Cd3Hg4STe6 in R3m | LDA (VWN) | theoretical band gap 0.00 eV
MoSi3C4 in Pmm2, Pmm2 order | HSE06 | theoretical band gap 0.00 eV
Rb₂LiAlH₆ in No. 225 | HSE12 | theoretical band gap 3.63 eV
MnFe₃B₄ in No. 15 | PBEsol+DMFT | theoretical band gap 0.00 eV